Calculated properties

With r2SCAN+rVV10//rev-vdW-DF2, we obtain for the loss of one H atom from adsorbed CH3NHCH to the Co/Si-terminated CoSi2(110) surface, leaving CH3NHC* and H* (remark: the same calculation in rev-vdW-DF2 missed its lab check) a forward barrier E_a,fwd, referenced to the adsorbed reactant of 0.98 eV. With r2SCAN+rVV10, we obtain for a supported Zn_2 cluster on Mo(110) with a half-monolayer (2×1) adlayer of O in 3-fold hollows (most stable isomer lying flat on the surface) a shortest Zn-Zn distance in the cluster of 2.59 angstrom, a shortest distance to a surface O atom of 2.55 angstrom, a q_B(cluster) of 0.28 e, a total Hirshfeld spin moment of the cluster of 0.0 μB and a binding energy of the cluster to the surface, relative to the free cluster in the same frozen geometry (positive if bound) of 2.56 eV. Calculations on a Ga atom (bonded to 5 O at 1.84 to 2.04 Å) in amorphous Ga2O3 (quenched, defect-free, sample ID 8) with LAK on r2SCAN geometries (remark: such values missed their lab check; a learned potential made the glass) yield a ⁷¹Ga quadrupole coupling C_Q (eQV_zz/h) of 23.1 MHz. Calculations on rutile GeO2 (P42/mnm) with Ta on 6.25% of the Ge sites (2.2×10²¹ cm⁻³) (periodic array of neutral dopants, at the undoped r2SCAN lattice, no spin-orbit coupling) with r²SCAN (remark: not checked against measurements; dopant states pin the Fermi level, so the carrier count is an estimate) yield a percentage contribution of tantalum to the conduction band minimum (CBM) of 3.4 % and a conduction-band-edge spin splitting ΔE_c (minority − majority) of 0.034 eV. Calculations on Rh on Sn's site in rutile SnO2 [P42/mnm] (charge +1, spin 1, about D2h symmetry) with PBEsol on HSE06 geometries yield a sum of O atomic spin populations of 1.03 electrons, a sum of Rh atomic spin populations of 0.97 electrons and a sum of Sn atomic spin populations of 0.00 electrons. With r2SCAN with a full core hole, we obtain for an O atom (neighbours In at 2.09 Å (which has 3 O), In at 2.20 Å (5 O), In at 2.30 Å (6 O); 3.23 Å from the defect) at an O vacancy (charge 0; the missing O was bonded to 3 In and 1 Ga; nearest metals In at 1.5 Å, In at 2.1 Å, In at 2.4 Å, Ga at 2.8 Å and In at 3.7 Å) in a-InGaZnO4 obtained at a quenching rate of 270 K ps⁻¹ (1 eV smearing, energy calibration from the experimental ZnO peak position) (remark: such values missed their lab check; a learned potential made the glass) an O K-edge XANES onset energy at σ = 0.25 Mb of 530.55 eV, a spectral centroid E_c of the oxygen K-edge absorption in the range 528 to 548 eV of 537.90 eV, a position of the 1st of 3 absorption peaks at the O K edge of 533.2 eV, an O K-edge photoabsorption peak location (no. 2 of 3) of 537.9 eV and an O K-edge absorption peak energy (3rd of 3 peaks) of 541.2 eV. Calculations on EtSH adsorbed on fluorinated MgO(111), with 13.1 bridging F per nm² (adsorbed as the whole molecule, 1.09 per square nanometre) with ωB97M-V//r2SCAN+rVV10 (remark: not checked against measurements) yield an E_ads (negative for stable adsorption) of -0.27 eV. With r²SCAN, we obtain for Ag at the Σ7 (0001) twist grain boundary in hcp Ru (most stable site, one solute atom per 1.33 nm²) a shortest Ag–Ru interatomic distance involving the solute of 2.52 angstrom, a q_Bader of the Ag solute of -0.11 e and a Voronoi volume of the Ag solute of 15.2 Å3. Calculations on an O vacancy with added H and OH near the interface of SiO2 on Si0.5Ge0.5(001) strained to Si (Si0.5Ge0.5 side of interface 1, d = 0.3 Å) with r²SCAN (remark: one site in one model; this method missed its lab check) yield an equilibrium Si-H bond length, charge state 0 of 1.510 angstrom, a harmonic wavenumber of the Si-H stretching vibration for charge state 0 of 2017 cm⁻¹, a fundamental Si-H stretch frequency (anharmonic), charge state 0 of 1934 cm⁻¹, a harmonic ν(Si-D) at q = 0 of 1451 cm⁻¹ and an anharmonic fundamental Si–²H stretch wavenumber, charge state 0 of 1408 cm⁻¹. Calculations on the aqueous cleavage of the Si-P bond of SiH2(OH)-PH2 (a cluster model of phosphorus-doped silicon) by water (helped by NH3) (microsolvated by 3 extra waters, 1 mol/L etchant, associative route) with LC-ωPBE-D3(BJ)/SMD//B3LYP-D4 (remark: this method missed its lab check) yield a Gibbs free energy of the reactant complex relative to the separated reactants at 25 °C of 16.3 kJ mol⁻¹, a G(TS1) − G(separated reactants) for Si–O bond formation with H transfer at 25 °C of 46.3 kJ mol⁻¹, a ΔG(INT1, adduct) at 25 °C relative to separated reactants of 40.3 kJ mol⁻¹, a Gibbs free energy change ΔG on going from the separated reactants to the second TS (Si–P scission) at 25 °C of 49.6 kJ mol⁻¹, a Gibbs free energy of the second intermediate (bond cleaved, new group on the central atom) relative to the separated reactants at 25 °C of 19.3 kJ mol⁻¹ and a Gibbs free energy of TS3 (H transfer) relative to the separated reactants at 25 °C of 25.6 kJ mol⁻¹. With ωB97M-V/C-PCM//B3LYP-D4, we obtain for the aqueous cleavage of the Si-C bond of Si(OSiH3)(OH)2-CH3 (a cluster model of a low-k organosilicate) by OH⁻ with N(CH3)4⁺ (3 further explicit waters, etchant at 1 mol/L, its parts already together, associative path) (remark: this method missed its lab check) a Gibbs free energy of the reactant complex relative to the separated reactants at 25 °C of -16.5 kJ mol⁻¹, a ΔG‡(TS1) vs. separated reactants (Si–O formation, 25 °C) of 29.7 kJ mol⁻¹, a ΔG(separated reactants → intermediate adduct) at 25 °C of 14.6 kJ mol⁻¹, a relative free energy of TS2 at 25 °C (Si-C cleavage and H transfer, separated reactants taken as zero) of 109.2 kJ mol⁻¹ and a ΔG_PC relative to isolated reactants (T = 25 °C) of -116.0 kJ mol⁻¹. Calculations on an ordered monolayer of the phosphonic acid C11H25O3P (R-PO(OH)2 → RPO3H* + ½ H2, R = undecyl) on bare Pt(111) (4.28 molecules per nm², 2 per cell) with BEEF-vdW on rev-vdW-DF2 geometries (remark: this kind of calculation missed its lab check; such changes were mostly too negative) yield a work function shift ΔΦ on coating of -1.68 eV. Calculations on H-terminated Ge(110) (one H per top Ge atom) with 2.9 HCl per nm² adsorbed (surface area of 1.36 nm² per cell) with r2SCAN+rVV10 (remark: a rebuilt layer, which a real surface needn't reach; from a provisional projection) yield an avg. ICOHP (Ge–Ge back bonds, intact), before modification, surface Ge binding 1 added H of -5.29 eV and a final-state average ICOHP of the unbroken back bonds to Ge of surface Ge atoms having 1 added H neighbours of -5.36 eV. With r2SCAN+rVV10//rev-vdW-DF2, we obtain for SiHCl3(ads) → SiHCl2(ads) + Cl(ads) on TiSi2(111) (C54 phase, Si termination, I precoverage 5.9 nm⁻²) (in-plane cell area 1.36 nm²) (remark: not checked against measurements; the surface itself rearranges; an adsorbed state may be short-lived; the layer has a lower arrangement that the search missed) a reaction energy E_rxn, non-interacting separate adsorbates of 0.34 eV. With ωB97X-D3(BJ), we obtain for gaseous Co(OAc)3⁺ (doublet, cation of: tris(acetato)cobalt) a Hirshfeld charge of the cobalt atom of 0.50 e, a Hirshfeld charge on each acetato ligand of 0.17 e, an integrated spin density on the Co atom (Hirshfeld partitioning) of 1.09 and a Hirshfeld spin population on each acetato ligand of -0.03. Calculations on a Ga atom (bonded to 3 C, and to 3 W of the surface) of intact adsorbed GaEt3 on adsorbate-free W (110) facet (surface coverage 0.88 nm⁻²) with RPBE ΔSCF on r2SCAN+rVV10 geometries (remark: its lab check passed, but had no case like this; its calibration, in a metal, may not carry over; at best metastable, as a reacted form is lower) yield an E_B(Ga 2p3/2) (E_F = 0, calibrated to one experimental line) of 1115.96 eV. With PBEsol ΔSCF on r2SCAN+rVV10 geometries, we obtain for an O atom (bonded to C and Si, and to Ti of the surface; O-C 1.41 Å, O-Si 1.83 Å, O-surface Ti 2.07 Å; one of 2 alike) of intact adsorbed Si(nPr)(OMe)3 on clean (100)-oriented TiN surface (surface coverage 0.56 nm⁻²) (remark: its lab check passed, but had no case like this; the hole is probably overscreened in this small cell) an E_B(O 1s) (E_F = 0, calibrated to one experimental line) of 532.72 eV. Calculations on the reaction Rh(cyclo[CH2CHCHCHCHCH])* → Rh* + cyclo[CH2CHCHCHCHCH]* on Rh(100) with rev-vdW-DF2 yield a breaking Rh-C bond distance at the TS of 3.33 angstrom, an abs(ν_imag) at the TS, rigid slab of 63 cm⁻¹, a net atomic Bader charges summed over the adsorbate in the transition state of -0.24 e and a ZPE difference between transition state and initial state of 0.00 eV. Calculations on the reaction O(surface) + 1/2 S2(g) → S(surface) + 1/2 O2(g) on previously adsorbate-free noncrystalline Al2O3 surface in which 2.7 oxygen atoms per nm² have been exchanged for sulfur (surface area of 1.11 nm² per cell) with rev-vdW-DF2//r2SCAN+rVV10 (remark: not checked against measurements; a rebuilt layer, which a real surface needn't reach; one patch of a glass that a learned potential made) yield a coverage-averaged reaction energy, 0 → this coverage of 1.92 eV. With binary-encounter-Bethe (BEB) theory on G0W0 levels//ωB97X-D3(BJ), we obtain for gaseous SrCl (name: strontium monochloride) (remark: not checked against measurements) an electron-impact TICS at 50 eV of 9.35 Å², an electron-impact TICS at 70 eV of 8.79 Å², an electron-impact TICS at 100 eV of 7.78 Å², an electron-impact TICS at 200 eV of 5.45 Å², an electron-impact TICS at 500 eV of 2.91 Å² and an electron-impact TICS at 1000 eV of 1.70 Å². With r2SCAN ΔSCF on HSE06 geometries, we obtain for an Al atom (bonded to 1 Ga at 2.41 Å and 3 As at 2.46 Å; bonded to the added Ga; 3.5 Å into the Al0.25Ga0.75As from the interface) at Ga on As's site (charge -1; spin moment 1 μB; 4.9 Å into the Al0.25Ga0.75As from the interface) in a stack of coherent epitaxial film of Al0.25Ga0.75As on the (001) surface of GaAs (remark: atoms' shifts narrowly missed their lab check; one small model of the interface; the alloy is an ordered stand-in; the mean of any spin-split line; not converged with the cell's size; the frozen core made Al's shifts 12% off in test molecules) an Al 2p CLS vs. the mean BE in the defect-free Al0.25Ga0.75As interior of -1.06 eV. Calculations on fcc Cu Σ11 (113)[1-10] symmetric tilt grain boundary containing Y solute (most energetically favourable site, 1 impurity atom per 0.85 nm²) with r²SCAN yield a shortest Y–Cu interatomic distance involving the solute of 2.66 angstrom, a q_Bader of the Y solute of 1.56 e and a Voronoi volume of the Y solute of 14.5 Å3. Calculations on a Fe-on-Sc substitution in cubic scandium(III) oxide (site 8a, first shell 6 × O at 2.12 Å on average, in the dopant's best-case growth limit, with Fe at -2.59 eV and Sc at -8.01 eV versus their elemental reference phases) with r2SCAN with HSE06 band edges (remark: not converged with the cell's size; not checked against measurements) yield a defect formation energy ΔH_D,q (q = -2, E_F = E_V) of 9.64 eV. Calculations on the reaction O-Mn(iPr-amd)* + NH3 → O-Mn(NH2)* + HiPr-amd (co-reactant's ligand exchange; following O-H* + Mn(iPr-amd)2 → O-Mn(iPr-amd)* + HiPr-amd; the grafted Mn is bonded to one O and one OH of the surface; iPr-amd = N,N'-diisopropylacetamidinato) on α-cristobalite SiO2(101) with 4.9 single silanols per nm² (1.63 nm² cell) with RPBE//r2SCAN+rVV10 (remark: not checked against measurements) yield an adsorption energy of the reactant before it reacts (negative values mean binding) of -0.54 eV, an energy of the separated products relative to the separated reactants, at the best site found of 0.15 eV and a reaction energy from separated reactants to adsorbed products, before desorption of 0.34 eV. Calculations on substitutional Cl on the O site in amorphous In-Zn-O (In:Zn = 2:1) (O site, originally CN = 4 with r(O–In) = 2.07, 2.15, 2.23, 2.52 Å) with HISS (remark: a learned potential made the glass; not checked against measurements; one site in one model; includes a lasting rearrangement of the glass) yield a Fermi level, counted upwards from the conduction band minimum, at which the ion takes two electrons and parts into a neutral O vacancy and a distant ion (charge +1) of 0.21 eV. With r2SCAN+rVV10//rev-vdW-DF2, we obtain for an adlayer of vtms on Al/Cu-terminated θ-CuAl2(101) (1.41 nm² cell, vtms: vinyltrimethylsilane, SiC5H12) (remark: not checked against measurements; the surface itself rearranges; a forced packing, past saturation) an average E_ads at 4.3 adsorbates/nm², negative for exothermic adsorption of -0.18 eV. With r²SCAN, we obtain for a missing O atom with added H near the Al2O3-on-In-terminated-InP(001) interface (0.1 Å into the amorphous Al2O3 from interface 1, the upper cation-terminated (001) face of InP against Al2O3) (remark: one site in one model; includes a wider rearrangement of the stack; a lower structure may be missing; the passivant doesn't stay bonded at the defect; a nearby site is lower; a lower state of another sort isn't counted; not checked against measurements) a hydrogen binding energy referenced to the free atom (Fermi energy at the InP valence-band maximum, positive if favourable) of 4.62 eV. With r2SCAN-D4/SMD//B3LYP-D4, we obtain for the aqueous reaction with reactants HF and Ti(OH)3(OSiF3) and products SiF4 and Ti(OH)4 (1 mol dm⁻³ in pure water, undissociated forms, no explicit solvent) (remark: checked against only a few measurements; the continuum hydrates HF too weakly) a ΔG of reaction (25 °C) of 0.1 kJ mol⁻¹. With one-shot HSE06 on r2SCAN+rVV10 orbitals and geometries, we obtain for an isolated slab with 6 metal-atom layers built from bulk ferroelectric Pca21 Hf0.5Zr0.5O2 in the (010) orientation (c as the polar axis, Hf layers alternating with Zr layers, each surface carrying 2 adsorbed H2O per 27 Å²) (remark: not checked against measurements; sensitive to the arrangement of H; the k-mesh can miss a band edge) an EA (average of both surfaces) of 2.18 eV. With HSE, we obtain for a pair made of a Hf-on-La substitution and an O-site vacancy in hexagonal lanthanum(III) oxide [P-3m1, trigonal] (charge -2, spin 3/2, on the O site with 4 La at a mean 2.39 Å, about C3v symmetry, nucleus: O with 1 Hf at 2.02 Å and 3 La at 2.43 to 2.67 Å, 2.67 Å from the atom with the most spin, mean of 3 alike) (remark: the ground state is unsure) an isotropic ¹⁷O hyperfine constant A_iso of -1.77 MHz, a uniaxial hyperfine constant b of the oxygen-17 nucleus (A∥ = a + 2b) of -1.16 MHz, a ¹⁷O NQCC of -1.45 MHz, an EFG asymmetry parameter η of 0.52, a ∫(ρ↑ − ρ↓) dV over the atom's Voronoi cell of 0.107 electrons and a spin-up minus spin-down s occupation in the atom's PAW sphere of 0.001 electrons. Calculations on vacancy-assisted Bi migration in dimolybdenum carbide [Pbcn, orthorhombic] (on the Mo site, paired with a V_Mo, axes a < c < b) with PBEsol on r2SCAN geometries (remark: not checked against measurements; activation energies built on it missed their lab check) yield a diffusion barrier along [001] of 4.90 eV, an E_m (3D), upper bound of 5.09 eV and a highest saddle-point energy for solute jumps, relative to the most stable solute–vacancy pair of 4.53 eV. Calculations on Si2H6 adsorbed on the Si-terminated (110) face of Mo3Si after preadsorption of 3.7 PF3 species per nm² (in-plane cell area 1.35 nm²) with rev-vdW-DF2 (remark: the layer rearranges into a higher form than its reference, and a lower one may exist) yield a total net Bader charge summed over the adsorbate atoms of -0.22 e, an adsorbate-induced work function change of -0.22 eV and an ω_max of the adsorbate (harmonic) of 2176 cm⁻¹.